formula, symmetry, system, method, remark, electronic DOS in a window of about ±0.4 eV centered on the Fermi energy [states/eV per atom], spin polarisation of the electronic states near the Fermi level [%], net μ_spin per cell [μ_B], largest on-site spin moment [μ_B]
DyNi4Cd, F-43m, "erbium incorporated on the dysprosium sublattice, 1 out of 4", PBEsol, not the ground state, 1.668, -55.15, 18.76, 4.836